First-principles data

compound & space group & case & functional & remark & ionization potential [eV] \\
\hline
orthorhombic Cd$_3$STe$_2$(010) surface & #44 & 13.3 Å thick layer & DFT (r2SCAN) & - & 5.61 \\
Sr2PdO3 & Immm & (010) surface, 8.0 Å film & DFT (r2SCAN) & - & 3.39 \\
orthorhombic Na$_3$BrI$_2$(010) surface & #71 & 9.4 Å thick layer & DFT (r2SCAN) & - & 6.06 \\
monoclinic MgCdZn$_4$O$_6$(100) surface & #12 & 13.0 Å thick layer & hybrid DFT (HSE06) & - & 6.16 \\
rhombohedral BaZrP$_2$(11$\bar{2}$0) surface & #166 & 7.8 Å thick layer & r2SCAN+SOC & - & 3.43 \\
orthorhombic Ga$_3$PAs$_2$(110) surface & #20 & 5.3 Å thick layer & DFT (PBEsol) & doubtful: the cells may differ in a second way, such as a distortion that only some of them made, so their differences needn't come from the stated change & 4.79 \\
trigonal RbHgTlCl$_6$(11$\bar{2}$0) surface & #149 & 3.4 Å thick layer & DFT (PBEsol) & - & 7.18 \\
rhombohedral CBiO$_3$ & #166 & ultrathin sheet, 2-layer slab & HISS & - & 6.04 \\
tetragonal Zn$_2$GaPN$_4$(100) surface & #82 & 6.7 Å thick layer & DFT (PBEsol) & doubtful: the cell's symmetry or starting geometry may have kept it from a lower structure & 6.06 \\
In$_3$GaSe$_3$S & - & neutral S$_\text{In}$ (next to 1 Ga and 3 Se) in a sheet, simulation box of 32 atoms & hybrid DFT (HSE06) & doubtful & 6.28 \\
rhombohedral AgP$_2$BiSe$_6$ & #148 & ultrathin sheet, thickness 1 layer & r2SCAN+rVV10 & doubtful & 5.85 \\
monoclinic BaTiO$_3$(110) surface & #15 & 15.1 Å thick layer & hybrid DFT (HSE06) & - & 6.42 \\